W monomer on Cu(100) with a quarter of the first-layer atoms replaced by Ir
functional: r2SCAN+rVV10
remark: this method missed its lab check on metal adatoms; a lower site may have been missed; the adatom is metastable, as it's lower once it enters or rearranges the surface; the adatom is partly embedded, or the surface buckles under it; the added element's arrangement is assumed
adsorption energy from the free atom (negative if bound): -5.394 eV

a single Au adatom on Mo(110) under 3% of biaxial tension
functional: r2SCAN+rVV10
remark: this method missed its lab check on metal adatoms
adsorption energy from the free atom (negative if bound): -4.192 eV